1. surface reaction CH3C(C)CHC(CH)CH3_ads → CH3C(CH)CHC(C)CH2_ads + H_ads on single-crystal Ru(10-15): rev-vdW-DF2 C-H bond length in the transition state (breaking bond) 1.42 Å, TS imaginary mode frequency with a frozen slab (absolute value) 798 cm^-1, q_Bader(ads) at the TS -1.20 e, zero-point energy contribution to the forward activation barrier -0.09 eV
2. surface reaction CH3CH2OH_ads → CH3CHOH_ads + H_ads on single-crystal Ir(111): rev-vdW-DF2 C-H bond length in the transition state (breaking bond) 1.60 Å, TS imaginary mode frequency with a frozen slab (absolute value) 757 cm^-1, q_Bader(ads) at the TS 0.17 e, zero-point energy contribution to the forward activation barrier -0.16 eV
3. the reaction Mo((CH3)3CN)2(N(CH3)2)2* + O* → Mo(CH3C(CH2)(CH3)N)((CH3)3CN)(N(CH3)2)2* + OH* on Mo(321): rev-vdW-DF2 C-H bond length in the transition state (breaking bond) 1.64 Å, H-O bond length in the transition state (forming bond) 1.08 Å, TS imaginary mode frequency with a frozen slab (absolute value) 590 cm^-1, q_Bader(ads) at the TS -3.01 e, zero-point energy contribution to the forward activation barrier -0.11 eV
4. the reaction CH3CHOH* → CH3COH* + H* on Rh(111): rev-vdW-DF2 C-H bond length in the transition state (breaking bond) 1.49 Å, TS imaginary mode frequency with a frozen slab (absolute value) 682 cm^-1, q_Bader(ads) at the TS -0.11 e, zero-point energy contribution to the forward activation barrier -0.15 eV